V_Ga near the interface of pseudomorphic Al0.5Ga0.5N on GaN(0001), 6.2 Å into GaN from interface 1, Ga-face GaN (0001) / Al0.5Ga0.5N, 4-fold N coordination
functional: r2SCAN
remark: one site in one model; the defect moves or rebonds away from this site; a broken-symmetry spin state; the same calculation in HSE06 missed its lab check
effective correlation energy U for defect charge q = +2: -0.38 eV
effective correlation energy U for defect charge q = +1: 0.09 eV

purple plague (Fm-3m), vacancy-assisted iridium migration, on the Al sublattice, in a pair with one Al vacancy
functional: r2SCAN
remark: not checked against measurements; activation energies built on it missed their lab check
migration barrier in all three dimensions: 2.18 eV
highest transition-state energy among the impurity hops, referenced to the ground-state impurity–vacancy complex: 2.18 eV